DFT results

According to PBE+U, Pb2ZrTiO6 [P4mm] (remark: doubtful: it includes the strain energy of another functional's geometry) has a total-energy difference E − E_Pmm2 of -6.60 meV atom⁻¹.